{"formula": "Fe3 Ni1 Pd4", "sg": "I4/mmm, no. 139", "xc": "PBEsol", "lattice parameter a [Å]": 3.775, "cell parameter along the c axis [Å]": 14.68, "density ρ [g/cm³]": 10.35, "average nearest-neighbour interatomic distance [Å]": 2.628, "average distance d_avg from Ni to the 12 nearest atoms [Å]": 2.641}
{"formula": "Ir1 Si1 Ta1", "sg": "P21/m, no. 11", "case": "Bi on the Si site (next to 5 Ir and 4 Ta), 1 in every 12 substituted", "xc": "r2SCAN", "lattice parameter a [Å]": 6.420, "b lattice parameter [Å]": 3.842, "cell parameter along the c axis [Å]": 11.04, "average bond length at the dopant site (9 nearest neighbors) [Å]": 2.739, "volume change per atom [%]": 2.714}
{"formula": "Al1 Ir3 V2", "sg": "P4/mmm, no. 123", "case": "In on the Al site, 1 in every 4 substituted", "xc": "r2SCAN", "lattice parameter a [Å]": 2.805, "cell parameter along the c axis [Å]": 10.60, "average bond length at the dopant site (12 nearest neighbors) [Å]": 2.736, "volume change per atom [%]": 2.262}
{"formula": "Ir3 Ru7", "sg": "P-6m2, no. 187", "xc": "r2SCAN", "lattice parameter a [Å]": 2.713, "cell parameter along the c axis [Å]": 21.53}